First-principles data

Compound; Space group; Functional; L* value; Colour parameter a*; CIELAB b*; Metric chroma C*ab
monoclinic Mg2Pd2Pt3; C2/m; DFT-r2SCAN; 83; 1; 3; 3